First-principles data

Within RPBE, diffusion of the pair of substitutional Si and a vacancy on Ta sites along the (11-22) twin boundary in WC-type TaN (remark: not checked against measurements; not relaxed in its magnetic state) is found to have an excess migration barrier over bulk for the easiest direction of -0.86 eV and a migration barrier in the easiest direction minus the bulk's, plus the segregation energy of -4.17 eV.